| crystal | space group | case | method | remark | result |
|---|---|---|---|---|---|
| B₂CIr₂La | I4/mmm | (100) facet, 7.7 Å thick film | r²SCAN | - | calculated band-gap energy 0.00 eV |
| CoNiCu3 | I4mm | - | DFT-LDA | - | calculated band-gap energy 0.00 eV |
| potassium cyanide | Cc | (010) facet, 6.5 Å thick film | HSE12 | - | calculated band-gap energy 6.74 eV |
| SrIrCuZn | R3m | (11-20) surface, 8.6 Å film | optB88-vdW | - | electronic DOS in a window of about ±0.2 eV centered on the Fermi energy 0.496 states/eV per atom |
| Nb3WSe8 | Cm | sheet, 1 layer | OFR2 | - | work function 5.42 eV |
| BaPdSr₃ | I4mm | (100) facet, 9.1 Å thick film | BLYP | doubtful: it includes the strain energy of another functional's geometry | surface energy per unit area 0.40 J m⁻² |
| Co₄MnNi₄ | I4/mmm | (100) facet, 7.4 Å thick film | GGA-PBEsol | - | work function 4.57 eV |
| ScHfRhCo | F-43m | (110) surface, 11.2 Å film | GGA-PBEsol | - | magnetic moment 0.00 Bohr magnetons per atom |
| Li2SiSe3 | Cmc21 | - | GGA-PBEsol | - | m_e* 0.53 m₀ |
| AuCa₂Pd | - | (010) film, thickness ≈ 9 Å, indices referred to the ordered cell, Zn substituted for the outermost Au | r²SCAN | - | electronic DOS in a window of about ±0.2 eV centered on the Fermi energy 0.461 states/eV per atom |
| HfTiNbPd | P4mm | (110) surface, 6.9 Å film | HSE | - | calculated band-gap energy 0.00 eV |
| Ru₆Ti₅W | Immm | - | DFT-LDA | - | electronic DOS in a window of about ±0.4 eV centered on the Fermi energy 0.833 states/eV per atom |